[PBE0-D3(BJ)//ωB97X-D3(BJ)] formation of SiH₂(CH₃)(N(CH₃)₂) and GaH(CH₃)₂ from SiH₃N(CH₃)₂ and Ga(CH₃)₃ by gas-phase ligand exchange (remark: not checked against measurements): ΔrH(298 K) = -15.5 kJ mol⁻¹
[HSE06 on r²SCAN geometries] amorphous oxide of In and Zn in the atomic ratio 2:1, In atom (bonded to 5 O and 1 H; to 6 O without the defect; 2.00 Å from the defect) at an O vacancy holding one H (charge -1; as H on metal; the missing O was bonded to 3 In; nearest metals In at 1.9 Å, In at 2.0 Å, In at 2.7 Å, Zn at 3.0 Å and Zn at 3.1 Å) (remark: such values missed their lab check, which had only other elements; a learned potential made the glass; it may ionize in a larger cell; metals trap two of the electrons, and in HSE06 such forms are almost never as stable as charge +1): ¹¹⁵In C_Q = -241 MHz
[r²SCAN ΔSCF on r²SCAN+rVV10 geometries] hydroxylated hexagonal La₂O₃(0001) (10.0 OH/nm²), Si atom (in Cl2HSi; bonded to H and 2 Cl, and to O of the surface) of reacted SiHCl3 (split into Cl2HSi (on O) and Cl (on La)), adsorption density 0.83 nm⁻² (remark: its lab check passed, but had no case like this; one of several forms of this termination; the surface is metastable, as it has a lower form; other products may be lower; a little less sure, as it converged slowly): EB(Si 2p3/2) (adsorbate-free surface E_vac = 0, calibrated to one experimental line) = 106.40 eV
[r²SCAN+rVV10] Ge(111):H (1 H per top Ge), etch step (*Ge)SiH2Cl + HF(g) + H2O(g) → *GeH + H2O(g) + SiH2ClF(g) (HF breaking the last Si-Ge back bond, with H2O as the proton's relay), 1.25 nm² supercell (remark: its k-points omit Γ, so the gap may be too wide): slab HOMO energy vs. vacuum before the reaction step = -4.82 eV, pre-reaction lowest unoccupied energy level of the slab with respect to vacuum = -3.33 eV, top of the slab's occupied states relative to vacuum at the end of the step, with any evolved gas removed = -4.69 eV, slab LUMO energy vs. vacuum after reaction, with any gas-phase product removed = -3.20 eV
[LDA on r²SCAN+rVV10 geometries] slab model of the orthorhombic Pca21 Hf₀.₅Zr₀.₅O₂ (100) surface (free-standing, 4 cation layers), 2 H₂O adsorbed for every 26 Å² of each face, alternately stacked Hf and Zr planes, polar direction parallel to c (remark: not checked against measurements; sensitive to the arrangement of H): vacuum level step across the film (positive-polarization side minus negative-polarization side) = -0.24 eV
[rev-vdW-DF2] bare rutile SnO2(110), ordered monolayer of the alcohol C8H18O (R-OH → RO* + H*, R = octyl, H* on a surface anion), 2.33 molecules per nm², 1 per cell (remark: this kind of calculation missed its lab check; sensitive to the slab's thickness; such changes were mostly too negative): ΔWF upon coating (vacuum-level offset, band bending not included) = -1.24 eV
[PBEsol on HSE06 geometries] alpha-aluminium oxide [#167], Si_Al-C_O pair, charge +1, spin 1, about C1 symmetry, nucleus: Al with 5 O at 1.83 to 2.03 Å and 1 C at 2.14 Å, 2.14 Å from the atom with the most spin: ²⁷Al quadrupolar coupling constant = 3.21 MHz, integrated spin magnetization in the atom's Voronoi volume = 0.039 electrons
[B3LYP-D4/C-PCM] aqueous cleavage of the Si-H bond of SiH-H on an edge of a ten-atom cage cut from silicon and capped with H, as on a (100) face (a cluster model of silicon) by HF2⁻ with NH4⁺, 1 M pre-complexed etchant, +3 explicit H2O, associative route (remark: this method missed its lab check): Gibbs energy change at 25 °C on going from the structure at the foot of the ωB97M-V barrier to the one at its top = 104.1 kJ mol⁻¹
[r²SCAN+rVV10] Hf₀.₅Zr₀.₅O₂ with the monoclinic P21/c structure and dual cation substitution by Ca (6.25%) and Ta (12.5%), relaxed lattice parameters and positions (zero stress), one Hf₁₃Zr₁₃Ta₄Ca₂O₆₄ SQS, no configurational averaging (remark: not checked against measurements): Hill-averaged bulk modulus = 176 GPa, Hill average of the shear modulus, μH = 96 GPa
[rev-vdW-DF2 with HSE06 band edges] MgZn3Se4 [P-43m], Ge on Se's site, an ordered alloy, with the pure elements as reservoirs (remark: not checked against measurements): defect formation energy E^f for a mid-gap Fermi level = 3.78 eV, most stable charge state with the Fermi level at midgap = 0.00 e
[r2SCAN meta-GGA] amorphous oxide of In and Ga in the atomic ratio 1:2, O atom (bonded to 2 In and 2 Ga; 3.28 Å from the defect) at interstitial H (charge +1; as a hydroxyl; nearest metals Ga at 2.5 Å, In at 2.6 Å, Ga at 2.7 Å, Ga at 2.8 Å and In at 3.2 Å) (remark: not checked against measurements; a learned potential made the glass; without the cell's charged background, about 0.2 eV higher per unit of positive charge; with the core hole its sign may differ): initial-state chemical shift of the O 1s binding energy from its mean in the defect-free film = 1.00 eV, initial-state O 1s core-level shift (CLS) from the same atom's binding energy in the pristine structure = 0.10 eV
[r²SCAN ΔSCF] 4H-carborundum, v_Si-F_C pair, 4H polytype, charge -3, on the Si site with 4 C at 1.88 to 1.89 Å and the C site with 4 Si at 1.88 to 1.90 Å, atom: F with 1 Si at 1.62 Å, part of the defect (remark: such values missed their lab check, which had only other elements): ΔEB(F 1s) relative to F_C (q = +1) = -3.34 eV, initial-state F 1s binding-energy shift with respect to the F_C defect with charge +1 = -3.38 eV, final-state screening term in ΔEB(F 1s) relative to F_C(q = +1) = 0.04 eV
[rev-vdW-DF2//r²SCAN+rVV10] a-AlOF, ligand transfer F* + SiHCl(CH3)2 → H* + SiFCl(CH3)2, which hands H to a top Al atom (originally bonded to 4 F and 2 O), surface unit cell of 1.39 nm² (remark: r2SCAN+rVV10 missed its lab check on barriers; a lower path may exist; includes a rearrangement after desorption; one site of one small amorphous model; the barrier may be largely the molecule's release from another site; the starting site has a lower form): max_(i<j) (Ej − Ei) along the reaction path, including desorption = 1.74 eV
[HSE06 on r²SCAN geometries] a-Ga₂O₃, Ga atom (bonded to 4 O at 1.82 to 1.88 Å), non-defective cell, melt-quench realization 7 (remark: such values missed their lab check; a learned potential made the glass): ⁷¹Ga quadrupolar coupling constant C_Q = 31.1 MHz
[r2SCAN meta-GGA] amorphous In-Zn oxide (In:Zn = 1:2), Zn atom (bonded to 4 O; to 5 O without the defect; 2.20 Å from the defect) at interstitial H (charge -1; as a hydroxyl; nearest metals Zn at 2.2 Å, Zn at 2.2 Å, Zn at 2.6 Å, In at 2.7 Å and In at 2.9 Å) (remark: such values missed their lab check; a learned potential made the glass; it may ionize in a larger cell; metals trap two of the electrons, and in HSE06 such forms are almost never as stable as charge +1; the sign means little, as η is near 1): ⁶⁷Zn quadrupolar coupling constant C_Q = 20.6 MHz, ηQ = 0.96
[rev-vdW-DF2] clean Ni(111) single-crystal surface, ordered monolayer of the phosphonic acid C18H39O3P (R-PO(OH)2 → RPO3H* + ½ H2, R = octadecyl), packing density 3.21 molecules/nm², 1 per supercell (remark: this kind of calculation missed its lab check): monolayer height, measured from the uncoated surface's highest atom to the molecules' highest atom with H omitted = 15.7 Å